Computed values

Within DFT (r2SCAN), GaZn3GdBaO7 (space group P63mc) is found to have an other spins edge below the valence band top of 0.15 eV and an other spins edge above the conduction band bottom of 0.06 eV.
Within r2SCAN+rVV10, C5H9N2O8Yb (space group C2221) is found to have an other spins edge below the valence band top of 0.25 eV and an other spins edge above the conduction band bottom of 3.70 eV.